First-principles data

RuAl (Pm-3m), free-standing 2.95 nm thick (110) film, 14 atomic layers, with 7.9 F atoms/nm² adsorbed in an ordered layer on the top face, 300 K, current along [1-10] by RPBE on rescaled r²SCAN geometries (remark: not checked against measurements; functionals differ widely on its moments) => conductance per unit width in the ballistic limit (Fermi energy shifted by -0.2 eV) 37.0 G₀/nm, conductance per unit width in the ballistic limit (Fermi energy shifted by -0.1 eV) 33.8 G₀/nm, conductance per unit width in the ballistic limit (Fermi energy shifted by +0.1 eV) 29.3 G₀/nm, conductance per unit width in the ballistic limit (Fermi energy shifted by +0.2 eV) 25.8 G₀/nm
Ir (iridium) (Fm3̄m), suspended (110)-oriented film, 0.68 nm in thickness,, 5 atomic layers thick, top surface covered by an ordered hydrogen overlayer at 9.5 atoms nm⁻², T = 300 K, current ∥ [001] by PBEsol + non-self-consistent spin-orbit coupling on rescaled r²SCAN geometries (remark: not checked against measurements; functionals differ widely on its moments) => conductance per unit width in the ballistic limit (Fermi energy shifted by -0.2 eV) 7.93 G₀/nm, conductance per unit width in the ballistic limit (Fermi energy shifted by -0.1 eV) 8.10 G₀/nm, conductance per unit width in the ballistic limit (Fermi energy shifted by +0.1 eV) 8.99 G₀/nm, conductance per unit width in the ballistic limit (Fermi energy shifted by +0.2 eV) 9.41 G₀/nm
CoSi₂ (cobalt disilicide) (Fm3̄m), suspended (111)-oriented film, 3.07 nm in thickness,, 30-atomic-layer slab, both surfaces Si-terminated, unrelaxed spacing of 0.77 Å to the subsurface Co layer, ordered O adlayer (8.2 atoms/nm²) on the top surface, T = 300 K, transport along [101̄] by r²SCAN (remark: not checked against measurements) => ballistic conductance per unit width G/W 29.6 G₀/nm, ballistic conductance per unit area 0.747 ×10¹⁵ S/m², ballistic G/A as a fraction of the bulk value 0.936, (σ/τ)/(σ/τ)_bulk at equal constant τ 0.744, G_bal/G_bal,clean along the same crystal direction 0.987
Rh (rhodium) (Fm3̄m), suspended (111)-oriented film, 3.08 nm in thickness,, [12̄1] transport, 14 ML slab, 300 K by PBEsol on rescaled r²SCAN geometries (remark: not checked against measurements; functionals differ widely on its moments) => conductance per unit width in the ballistic limit (Fermi energy shifted by -0.2 eV) 74.9 G₀/nm, conductance per unit width in the ballistic limit (Fermi energy shifted by -0.1 eV) 72.6 G₀/nm, conductance per unit width in the ballistic limit (Fermi energy shifted by +0.1 eV) 72.4 G₀/nm, conductance per unit width in the ballistic limit (Fermi energy shifted by +0.2 eV) 73.4 G₀/nm